First-principles data

EuCa3H8 (Cmmm, no. 65) by DFT-r2SCAN → density 2.84 g/cm3, decomposition energy ΔEd (compound minus competing phases) 36 meV/atom, cohesive energy per atom 2.90 eV atom⁻¹, DOS at the Fermi level 0.26 per eV per atom
V3MgLi2O8 (P4332, no. 212) by DFT-r2SCAN → density 3.76 g/cm3, decomposition energy ΔEd (compound minus competing phases) 58 meV/atom, cohesive energy per atom 5.59 eV atom⁻¹